Calculated properties

Crystal; Space group; System; Theory; Calculated bandgap energy [eV]
SnSi2O6; C2/c; -1% biaxial strain in the (100) plane; HSE06@PBE; 5.18
ZrRuN2; R-3m; +2% biaxial strain parallel to (0001); HSE06@PBE; 1.79
Hf5Co4Ni; P4/mmm; +3% biaxial strain in the (001) plane, other dimensions held; GGA-PBE; 0.00
NbSn2S3Se3; P3m1; pressurized to 0.5 GPa; GGA-PBE; 0.00